compound & case & theory & remark & result \\
\hline
NaCl-type MgO supercell (16 f.u.) with 2 Ti and 4 Li substituting for Mg & lowest arrangement found, stress-free, space group C2/m, pseudocubic axes a ≤ b ≤ c, single domain at 0 K and fixed strain & LDA & not checked against measurements; r2SCAN+rVV10 misses the rise in permittivity seen in real (Be,Mg)O films & effective k value along c over ±1 MV/cm 15.3; electric-field-induced polarisation in the c direction at 1 MV/cm 1.27 μC/cm2; c-axis energy storage density (ESD) at 1 MV/cm 0.64 J/cm³ \\
perovskite SrTiO3 with 4 Ba for Sr and 4 Zr for Ti in 8 formula units & one quasi-random cell, stress-free, space group P1, pseudocubic axes a ≤ b ≤ c, single domain at 0 K and fixed strain & GGA-PBEsol & the same calculation in r2SCAN+rVV10 missed its lab check; the cell is polar, so this may be a frozen ferroelectric's response; omits the quantum motion that keeps real SrTiO3 non-polar & relative permittivity εr in the a direction from the D–E chord between ±1 MV/cm 74.5; induced polarization P_ind (1 MV/cm, E ∥ a, stiffer sense) 5.73 μC/cm2; capacitive energy density at an a-axis electric field of 1 MV/cm with the stiffer polarity 2.75 J/cm³; field-induced polarization along a at 1 MV/cm (softer sense) 7.28 μC/cm2; Wst (1 MV/cm, E ∥ a, softer sense) 3.79 J/cm³ \\
anatase TiO2 with 1 S for O in 16 formula units & stress-free, space group P1, the ideal anatase cell's axes a ≤ b, single domain at 0 K and fixed strain & r2SCAN+rVV10 with PBEsol's Born charges and ε∞ & this method missed its lab check; functionals give different space groups; seems to include a switch that may be irreversible; the cell is polar, so this may be a frozen ferroelectric's response & dielectric constant along b between fields of ±1 MV/cm 90.4; electric-field-induced polarisation at 1 MV/cm along the stiffer of +b and −b 5.94 μC/cm2; stored energy density ∫E dP from 0 to 1 MV/cm along b, on the stiffer side of the P–E curve 2.91 J/cm³; b-axis polarisation at 1 MV/cm relative to zero field (softer sense) 9.89 μC/cm2; charged energy density for a b-axis field of 1 MV/cm with the dielectrically softer polarity 3.04 J/cm³ \\
anatase polymorph of TiO₂ with substitution of 1 Ti by Er and 1 O by F in every 16 formula units & lowest arrangement found, stress-free, space group Pm, the ideal anatase cell's axes a ≤ b, single domain at 0 K and fixed strain & GGA-PBEsol & the same calculation in r2SCAN+rVV10 missed its lab check; functionals disagree on whether it's polar; seems to include a switch that may be irreversible; the cell is polar, so this may be a frozen ferroelectric's response & dielectric constant along b between fields of ±1 MV/cm 93.7; electric-field-induced polarisation at 1 MV/cm along the stiffer of +b and −b 5.81 μC/cm2; stored energy density ∫E dP from 0 to 1 MV/cm along b, on the stiffer side of the P–E curve 2.84 J/cm³; b-axis polarisation at 1 MV/cm relative to zero field (softer sense) 10.61 μC/cm2; charged energy density for a b-axis field of 1 MV/cm with the dielectrically softer polarity 3.05 J/cm³ \\
Bi-substituted BaZrO₃ perovskite (2 Bi replacing Ba, 1 Ba vacancy, 8-f.u. cell) & lowest arrangement found, stress-free, space group P4mm, pseudocubic axes a ≤ b ≤ c, single domain at 0 K and fixed strain & GGA-PBEsol & not checked against measurements; the cell is polar, so this may be a frozen ferroelectric's response & dielectric constant along b between fields of ±1 MV/cm 31.9; field-induced polarization along b at 1 MV/cm 2.74 μC/cm2; energy stored per unit volume in a 1 MV/cm field parallel to b 1.37 J/cm³ \\
Al_Mg + V_Mg co-doped rocksalt MgO (4 and 2 per 16 f.u.) & lowest arrangement found, stress-free, space group C2/m, pseudocubic axes a ≤ b ≤ c, single domain at 0 K and fixed strain & LDA & not checked against measurements; r2SCAN+rVV10 misses the rise in permittivity seen in real (Be,Mg)O films & relative permittivity εr in the a direction from the D–E chord between ±1 MV/cm 22.3; polarization change ΔP along a under an applied field of 1 MV/cm 1.88 μC/cm2; energy-storage density W at E = 1 MV/cm (E ∥ a) 0.94 J/cm³ \\
rutile TiO2 with 1 V for Ti and 1 N for O in 16 formula units & lowest arrangement found, stress-free, space group Cm, the ideal rutile cell's axes a ≤ b, single domain at 0 K and fixed strain & GGA-PBEsol & the same calculation in r2SCAN+rVV10 missed its lab check; seems to include a switch that may be irreversible; the cell is polar, so this may be a frozen ferroelectric's response; undoped rutile TiO2 comes out much too soft & effective k value along c over ±1 MV/cm 326; induced dipole moment per unit volume at 1 MV/cm along +c or −c, whichever is dielectrically stiffer 15.81 μC/cm2; volumetric energy density stored at a c-axis bias of 1 MV/cm of the stiffer polarity 6.79 J/cm³; ΔPc at 1 MV/cm (E ∥ c, softer sense) 41.77 μC/cm2; Wst at 1 MV/cm (field along the softer of ±c) 16.97 J/cm³ \\
perovskite-type SrTiO₃ in which barium replaces 1 of the strontium atoms and hafnium replaces 1 of the titanium atoms in 8 formula units & one quasi-random cell, stress-free, space group R3, pseudocubic axes a ≤ b ≤ c, single domain at 0 K and fixed strain & r2SCAN+rVV10 with PBEsol's Born charges and ε∞ & this method missed its lab check; seems to include a switch that may be irreversible; the cell is polar, so this may be a frozen ferroelectric's response; omits the quantum motion that keeps real SrTiO3 non-polar & effective k value along c over ±1 MV/cm 224; induced dipole moment per unit volume at 1 MV/cm along +c or −c, whichever is dielectrically stiffer 6.35 μC/cm2; volumetric energy density stored at a c-axis bias of 1 MV/cm of the stiffer polarity 2.88 J/cm³; ΔPc at 1 MV/cm (E ∥ c, softer sense) 33.05 μC/cm2; Wst at 1 MV/cm (field along the softer of ±c) 6.23 J/cm³ \\
rutile TiO₂ with 1 Ti replaced by Gd and 1 by Ta in a supercell of 16 formula units & lowest arrangement found, stress-free, space group Cm, the ideal rutile cell's axes a ≤ b, single domain at 0 K and fixed strain & LDA & the same calculation in r2SCAN+rVV10 missed its lab check; the rutile cell can't hold a distortion that may lower it; functionals disagree on how polar it is; the cell is polar, so this may be a frozen ferroelectric's response; undoped rutile TiO2 comes out much too soft & dielectric constant along b between fields of ±1 MV/cm 177; electric-field-induced polarisation at 1 MV/cm along the stiffer of +b and −b 15.38 μC/cm2; stored energy density ∫E dP from 0 to 1 MV/cm along b, on the stiffer side of the P–E curve 6.54 J/cm³; b-axis polarisation at 1 MV/cm relative to zero field (softer sense) 15.84 μC/cm2; charged energy density for a b-axis field of 1 MV/cm with the dielectrically softer polarity 6.67 J/cm³ \\
perovskite SrZrO3 with 1 Al for Zr and 1 F for O in 8 formula units & lowest arrangement found, stress-free, space group P1, pseudocubic axes a ≤ b ≤ c, single domain at 0 K and fixed strain & LDA & not checked against measurements; the cell is polar, so this may be a frozen ferroelectric's response & effective k value along c over ±1 MV/cm 35.1; induced dipole moment per unit volume at 1 MV/cm along +c or −c, whichever is dielectrically stiffer 3.02 μC/cm2; volumetric energy density stored at a c-axis bias of 1 MV/cm of the stiffer polarity 1.49 J/cm³; ΔPc at 1 MV/cm (E ∥ c, softer sense) 3.02 μC/cm2; Wst at 1 MV/cm (field along the softer of ±c) 1.51 J/cm³ \\
perovskite SrTiO₃ with 4 Sr replaced by Ba in a supercell of 8 formula units & one quasi-random cell, (110) film at -2% biaxial strain, space group Ama2, pseudocubic axes a ≤ b, single domain at 0 K and fixed strain & GGA-PBEsol & the same calculation in r2SCAN+rVV10 missed its lab check; for one orientation of the dopants; seems to include a switch that may be irreversible; the cell is polar, so this may be a frozen ferroelectric's response; omits the quantum motion that keeps real SrTiO3 non-polar & out-of-plane differential permittivity averaged over fields from −1 to +1 MV/cm 373; out-of-plane polarization change ΔP⊥ under a field of 1 MV/cm applied in the stiffer sense 5.16 μC/cm2; capacitive energy density at 1 MV/cm (E ⊥ film plane, stiffer bias direction) 2.44 J/cm³ \\
rutile-based superlattice of TiO₂ and GeO₂ layered parallel to the (101) plane & 1 and 3 cation planes in turn, stress-free, space group P21/c, the ideal rutile cell's axes, single domain at 0 K and fixed strain & r2SCAN+rVV10 with PBEsol's Born charges and ε∞ & this method missed its lab check; undoped rutile TiO2 comes out much too soft & finite-field dielectric constant along the stacking direction between ±1 MV/cm 17.8; dielectric polarisation induced along the layer normal by a 1 MV cm⁻¹ field 1.49 μC/cm2; Wst (1 MV/cm, E ⊥ layers) 0.75 J/cm³ \\
a (001) superlattice of perovskite SrZrO3 and BaZrO3 & 1 and 1 cation planes in turn, stress-free, space group P21/m, pseudocubic axes a ≤ b, single domain at 0 K and fixed strain & r2SCAN+rVV10 with PBEsol's Born charges and ε∞ & not checked against measurements; its symmetry isn't settled & finite-field dielectric constant along the stacking direction between ±1 MV/cm 41.8; dielectric polarisation induced along the layer normal by a 1 MV cm⁻¹ field 3.61 μC/cm2; Wst (1 MV/cm, E ⊥ layers) 1.80 J/cm³ \\
Ruddlesden-Popper Sr4Zr3O10 & (001) film at +2% biaxial strain, space group P21/c, the ideal Ruddlesden-Popper cell's axes a ≤ b, single domain at 0 K and fixed strain & LDA & not checked against measurements; the Ruddlesden-Popper cell can't hold tilts that may lower it & out-of-plane differential permittivity averaged over fields from −1 to +1 MV/cm 19.1; out-of-plane induced polarization at 1 MV/cm 1.60 μC/cm2; electrostatic energy density stored at 1 MV/cm along the film normal 0.80 J/cm³ \\